First-principles data

According to r²SCAN, an O atom (bonded to 1 Ga and 2 Zn; 2.79 Å from the defect) at interstitial H (charge -1; as a hydroxyl; nearest metals Ga at 2.4 Å, Zn at 2.4 Å, Zn at 2.8 Å, Zn at 3.0 Å and Zn at 3.1 Å) in amorphous Ga-Zn oxide (Ga:Zn = 1:5) (remark: such values missed their lab check; a learned potential made the glass; metals trap two of the electrons, and in HSE06 such forms are almost never as stable as charge +1; includes a lasting rearrangement of the glass) has a ¹⁷O QCC (C_Q) of 5.35 MHz and a η (EFG) of 0.54. At the LAK on r2SCAN geometries level, an O atom (bonded to 3 In at 2.06 to 2.20 Å) in amorphous phase of In-Ga-Zn-O with 4:1:1 cation stoichiometry (quenched, defect-free, sample ID 5) (remark: such values missed their lab check; a learned potential made the glass) shows a ¹⁷O QCC (C_Q) of 4.59 MHz. At the r2SCAN with semicore states level, an O atom (bonded to 1 In and 2 Ga at 1.85 to 2.20 Å) in amorphous indium gallium oxide with an atomic In:Ga ratio of 1:5 (quenched, defect-free, sample ID 7) (remark: such values missed their lab check; a learned potential made the glass) shows a ¹⁷O QCC (C_Q) of 4.57 MHz. At the LAK on r2SCAN geometries level, an O atom (neighbours Ga at 1.83 Å (which has 4 O), In at 2.06 Å (5 O), In at 2.26 Å (5 O); 3.36 Å from the defect) at an O vacancy with one H 3.7 Å away (charge -1; as H on metal; the missing O was bonded to 1 In and 2 Ga; the metals nearest to the vacant site are In at 1.5 Å, In at 2.0 Å, In at 2.4 Å, In at 3.3 Å and Ga at 3.3 Å) in amorphous indium gallium oxide with an atomic In:Ga ratio of 1:1 (remark: such values missed their lab check; a learned potential made the glass; it may ionize in a larger cell; metals trap two of the electrons, and in HSE06 such forms are almost never as stable as charge +1) shows a ¹⁷O QCC (C_Q) of 3.86 MHz and a η (EFG) of 0.54. At the HSE06 on r2SCAN geometries level, an O atom (neighbours Zn at 1.95 Å (which has 4 O), Zn at 1.96 Å (4 O), Zn at 2.15 Å (4 O), In at 2.18 Å (6 O); 2.9 Å from the defect) at an O vacancy holding one H (charge +1; as H on metal; the missing O was bonded to 2 In and 2 Zn; nearest metals Zn at 2.0 Å, Zn at 2.0 Å, In at 2.2 Å, In at 2.9 Å and Zn at 3.2 Å) in amorphous In-Zn oxide (In:Zn = 1:5) (remark: such values missed their lab check; a learned potential made the glass; the sign means little, as η is near 1) shows a ¹⁷O QCC (C_Q) of 1.64 MHz and a η (EFG) of 0.77. According to r²SCAN, an O atom (bonded to 2 In, 1 Ga and 1 Zn; 2.45 Å from the defect) at an O vacancy holding one H (charge -1; as H on metal; the missing O was bonded to 2 In, 1 Ga and 1 Zn; nearest metals In at 1.8 Å, In at 2.2 Å, Ga at 2.4 Å, Zn at 2.8 Å and Zn at 3.4 Å) in amorphous phase of In-Ga-Zn-O with 2:1:3 cation stoichiometry (remark: such values missed their lab check; a learned potential made the glass; it may ionize in a larger cell; metals trap two of the electrons, and in HSE06 such forms are almost never as stable as charge +1; includes a lasting rearrangement of the glass; the sign means little, as η is near 1) has a ¹⁷O QCC (C_Q) of -1.52 MHz and a η (EFG) of 0.92. At the HSE06 on r2SCAN geometries level, an O atom (bonded to 1 In and 2 Ga; to 2 In and 2 Ga without the defect; 2.92 Å from the defect) at an O vacancy (charge +2; the missing O was bonded to 2 Ga and 1 Zn; nearest metals Ga at 1.8 Å, Zn at 1.9 Å, Ga at 2.7 Å, Ga at 2.7 Å and Ga at 3.4 Å) in amorphous phase of In-Ga-Zn-O with 2:1:1 cation stoichiometry (remark: such values missed their lab check; a learned potential made the glass) shows a ¹⁷O QCC (C_Q) of -3.22 MHz. According to r2SCAN with semicore states, an O atom (bonded to 1 In and 3 Zn at 1.89 to 2.28 Å) in amorphous indium zinc oxide with an atomic In:Zn ratio of 1:2 (quenched, defect-free, sample ID 4) (remark: such values missed their lab check; a learned potential made the glass) has a ¹⁷O QCC (C_Q) of 2.47 MHz. According to r²SCAN, an O atom (bonded to 2 In and 1 Ga; 3.17 Å from the defect) at an O vacancy holding two H (charge +2; as one H on metal and a hydroxyl; the missing O was bonded to 1 In and 2 Ga; nearest metals Ga at 1.9 Å, In at 1.9 Å, Ga at 3.1 Å, Ga at 3.2 Å and Ga at 3.6 Å) in amorphous phase of In-Ga-Zn-O with 2:3:1 cation stoichiometry (remark: such values missed their lab check; a learned potential made the glass; includes a lasting rearrangement of the glass) has a ¹⁷O QCC (C_Q) of 5.42 MHz and a η (EFG) of 0.15. According to LAK on r2SCAN geometries, an O atom (bonded to 2 In and 2 Zn at 2.01 to 2.38 Å) in amorphous indium zinc oxide with an atomic In:Zn ratio of 2:1 (quenched, defect-free, sample ID 7) (remark: such values missed their lab check; a learned potential made the glass) has a ¹⁷O QCC (C_Q) of 2.98 MHz. According to r²SCAN, an O atom (bonded to 3 In and 1 Ga; 3.68 Å from the defect) at interstitial H (charge +1; as a hydroxyl; nearest metals In at 2.5 Å, In at 2.7 Å, In at 2.9 Å, In at 3.0 Å and In at 3.1 Å) in amorphous indium gallium oxide with an atomic In:Ga ratio of 3:1 (remark: such values missed their lab check; a learned potential made the glass) has a ¹⁷O QCC (C_Q) of -1.98 MHz and a η (EFG) of 0.80. According to HSE06 on r2SCAN geometries, an O atom (bonded to 4 Ga; 3.82 Å from the defect) at interstitial H (charge +1; as a hydroxyl; nearest metals Ga at 2.4 Å, Ga at 2.5 Å, Ga at 2.8 Å, Ga at 3.0 Å and Ga at 3.1 Å) in Ga₂O₃ with an amorphous structure (remark: such values missed their lab check; a learned potential made the glass; includes a lasting rearrangement of the glass) has a ¹⁷O QCC (C_Q) of -3.75 MHz. According to LAK on r2SCAN geometries, an O atom (of a hydroxyl; neighbours Zn at 1.89 Å (which has 4 O), Zn at 1.89 Å (4 O); H at 0.992 Å; 0.99 Å from the defect) at interstitial H (charge +1; as a hydroxyl; nearest metals Zn at 2.3 Å, Ga at 2.4 Å, Zn at 2.5 Å, Ga at 2.7 Å and Ga at 3.2 Å) in amorphous gallium zinc oxide with an atomic Ga:Zn ratio of 2:1 (remark: such values missed their lab check; a learned potential made the glass; includes a lasting rearrangement of the glass) has a ¹⁷O QCC (C_Q) of 5.51 MHz and a η (EFG) of 0.71. At the r2SCAN with semicore states level, an O atom (bonded to 4 In at 2.14 to 2.31 Å) in amorphous In-Ga oxide (In:Ga = 2:1) (defect-free, quenched sample 4) (remark: such values missed their lab check; a learned potential made the glass) shows a ¹⁷O QCC (C_Q) of 4.17 MHz. At the r2SCAN with semicore states level, an O atom (bonded to 1 In, 1 Ga and 1 Zn at 1.82 to 2.26 Å) in amorphous phase of In-Ga-Zn-O with 1:1:2 cation stoichiometry (quenched, defect-free, sample ID 7) (remark: such values missed their lab check; a learned potential made the glass) shows a ¹⁷O QCC (C_Q) of 5.51 MHz. According to LAK on r2SCAN geometries, an O atom (bonded to 1 Ga and 2 Zn at 1.81 to 1.91 Å) in amorphous gallium zinc oxide with an atomic Ga:Zn ratio of 1:2 (quenched, defect-free, sample ID 5) (remark: such values missed their lab check; a learned potential made the glass) has a ¹⁷O QCC (C_Q) of 4.15 MHz.